DFT results

We ran optB88-vdW//rev-vdW-DF2 on C₂H₄* + O* → CH₂CH* + OH* on Ir(211) (remark: not checked against measurements) and found that its reaction energy for separately adsorbed reactants and products is -0.05 eV.
We ran RPBE//rev-vdW-DF2 on Mo(CO)₄* → Mo(CO)₃* + CO* on Mo(110) (remark: this method puts whole depositions too far uphill) and found that its reaction energy for separately adsorbed reactants and products is -0.47 eV.
We ran optB88-vdW//rev-vdW-DF2 on the reaction Ru(EtCp)(dmpd)* + O* → Ru(CH3C(CH2)CC(CH2)CH3)(EtCp)* + OH* on Ru(10-11) (dmpd: 2,4-dimethylpentadienyl) (remark: this method puts whole depositions too far uphill) and found that its reaction energy for separately adsorbed reactants and products is -2.32 eV.
When the reaction Ni(CH2CHCH2)(Cp)* → Ni(CH2CHCH2)* + (Cp)* on Ni/Si-terminated NiSi(010) (axes b < a < c) is calculated with optB88-vdW//rev-vdW-DF2 (remark: this method puts whole depositions too far uphill), the reaction energy for separately adsorbed reactants and products is -2.09 eV.
We ran r²SCAN+rVV10 on the reaction C-H* + RuO4 → C-(RuO4·H)* at a full inhibitor layer of octylphosphonic acid (bound by OctPO3H2 + OH* → PC8H18O3* + H2O; 0.7 per nm²) on methyl-functionalized amorphous SiO₂ (model of SiOCH) with 2.8 Si-CH₃/nm² and 1.4 OH/nm² (1.45 nm² supercell) (remark: not checked against measurements; one patch of a glass that a learned potential made; the slab may have a lower form) and found that its reaction energy from the separated reactants to the adsorbed products is -0.99 eV.
We ran r²SCAN+rVV10 on the reaction N-H* + BuCHCH2 → N-(BuCHCH2·H)* (BuCHCH2 = 1-hexene) on amorphous Si₃N₄ with 4.3×10¹⁴ cm⁻² NH₂ and 4.3×10¹⁴ cm⁻² NH (1.16 nm² supercell) (remark: not checked against measurements; its edge-sharing tetrahedra may be unusually reactive; one patch of a glass that a learned potential made; the slab has a lower form) and found that its reaction energy from the separated reactants to the adsorbed products is -1.08 eV.
We ran rev-vdW-DF2 on the step ScBr* + H* → Sc* + HBr* on the Al/Sc-terminated Al₃Sc(111) surface (remark: this method puts whole depositions too far uphill) and found that its reaction energy for separately adsorbed reactants and products is 2.81 eV.